DFT results

L12 TaRh3 (Pm-3m) by DFT-PBE => net magnetic moment μ 0.00 μB per atom
Rb4GeO4 (P21/c) by DFT-r2SCAN => net magnetic moment μ 0.00 μB per atom